Calculated properties

With r2SCAN+rVV10, we obtain for Zn3BeSe4 (I-42m) a density of 5.16 g/cm³, an energy above competing phases of 9 meV/atom and a cohesive energy of 3.32 eV/atom.

In the lab, ZnSe (F-43m) shows a density of 5.262 g/cm³ (zincblende) and a cohesive energy of 2.7 eV per atom (zincblende). With DFT-r2SCAN, we obtain for ZnSe (zinc selenide) a density of 5.27 g/cm³ and a cohesive energy of 2.85 eV/atom.

Calculations on Sc6FeAs2 (P-62m) with DFT-PBEsol yield a density of 4.62 g/cm³, an energy above competing phases of -4 meV/atom and a states at Fermi level of 1.17 per eV per atom.

With DFT-r2SCAN, we obtain for YIr2P (I41/amd) a density of 12.14 g/cm³, an energy above competing phases of -9 meV/atom, a cohesive energy of 6.54 eV/atom and a states at Fermi level of 0.43 per eV per atom.

Measurements on CuInS2 (I-42d) find a density of 4.75 g/cm³ (chalcopyrite). With DFT-r2SCAN, we obtain for chalcopyrite copper indium sulfide (I-42d) a density of 4.75 g/cm³, an energy above competing phases of -42 meV/atom and a cohesive energy of 3.69 eV/atom.

Calculations on A-site-ordered perovskite AgCu3V4O12 with DFT-r2SCAN yield a density of 6.05 g/cm³, an energy above competing phases of 63 meV/atom and a cohesive energy of 5.22 eV/atom.

Calculations on GdHg3 (P63/mmc) with DFT-r2SCAN yield a density of 13.23 g/cm³, an energy above competing phases of -34 meV/atom, a cohesive energy of 1.76 eV/atom and a states at Fermi level of 0.48 per eV per atom.

In the lab, SiS2 (Ibam) shows a density of 2020 kg/m³ (298 K) and a cohesive energy of 4.21 eV per atom (heats of formation). With r2SCAN+rVV10, we obtain for tetragonal silicon disulfide (I-42d) a density of 2.35 g/cm³, an energy above competing phases of 7 meV/atom and a cohesive energy of 4.40 eV/atom.

With DFT-r2SCAN, we obtain for Mn7GeN2 (P4/mmm) a density of 6.37 g/cm³, an energy above competing phases of 20 meV/atom, a cohesive energy of 3.94 eV/atom and a states at Fermi level of 0.50 per eV per atom.

Calculations on Hf3ZrN (Pm) with DFT-r2SCAN yield a density of 11.36 g/cm³, an energy above competing phases of 15 meV/atom, a cohesive energy of 6.74 eV/atom and a states at Fermi level of 0.41 per eV per atom.

With DFT-r2SCAN, we obtain for HfWO4 (C2/m) a density of 10.30 g/cm³, an energy above competing phases of 140 meV/atom and a cohesive energy of 7.11 eV/atom.

Calculations on Rh2InSi (Pnma) with DFT-r2SCAN yield a density of 9.39 g/cm³, an energy above competing phases of 116 meV/atom, a cohesive energy of 5.06 eV/atom and a states at Fermi level of 0.32 per eV per atom.

With r2SCAN+rVV10, we obtain for KZrS2F (Pnma) a density of 2.97 g/cm³, an energy above competing phases of 174 meV/atom and a cohesive energy of 5.01 eV/atom.

With r2SCAN+U, we obtain for Li5NiO4 (Aea2) a density of 2.79 g/cm³ and an energy above competing phases of 56 meV/atom.

Calculations on Li2Cd3O4 (C2/m) with DFT-r2SCAN yield a density of 6.20 g/cm³, an energy above competing phases of 36 meV/atom and a cohesive energy of 3.42 eV/atom.

Calculations on La2TiN3 (Cmcm) with DFT-r2SCAN yield a density of 6.65 g/cm³, an energy above competing phases of 157 meV/atom, a cohesive energy of 6.00 eV/atom and a states at Fermi level of 0.42 per eV per atom.

Experimentally, RbAlSiO4 (Pna21) has a density of 3.14 g/cm³. With DFT-r2SCAN, we obtain for ABW-type RbAlSiO4 a density of 3.16 g/cm³, an energy above competing phases of -49 meV/atom and a cohesive energy of 5.93 eV/atom.

With DFT-r2SCAN, we obtain for MgAl2Te4 (I-4) a density of 4.24 g/cm³, an energy above competing phases of -12 meV/atom and a cohesive energy of 3.28 eV/atom.

Calculations on Cs2NaAl3F12 (R-3m) with DFT-r2SCAN yield a density of 3.82 g/cm³, an energy above competing phases of -28 meV/atom and a cohesive energy of 4.99 eV/atom.

Measurements on CdO (Fm-3m) find a density of 8.1 g/cm³ (298 K) and a cohesive energy of 148 kcal/mol. Calculations on rocksalt cadmium oxide with DFT-r2SCAN yield a density of 8.18 g/cm³ and a cohesive energy of 3.21 eV/atom.

With DFT-r2SCAN, we obtain for ThPt3 (P63/mmc) a density of 18.01 g/cm³, an energy above competing phases of 14 meV/atom, a cohesive energy of 6.89 eV/atom and a states at Fermi level of 0.29 per eV per atom.

With DFT-r2SCAN, we obtain for wurtzite-derived zinc titanium nitride a density of 4.90 g/cm³, an energy above competing phases of -57 meV/atom and a cohesive energy of 5.00 eV/atom.

Calculations on Zn3MnS4 (I-42m) with DFT-r2SCAN yield a density of 3.91 g/cm³, an energy above competing phases of 16 meV/atom and a cohesive energy of 3.43 eV/atom.

With r2SCAN+rVV10, we obtain for Ag3PTe4 (Pmn21) a density of 6.05 g/cm³, an energy above competing phases of 83 meV/atom and a cohesive energy of 2.85 eV/atom.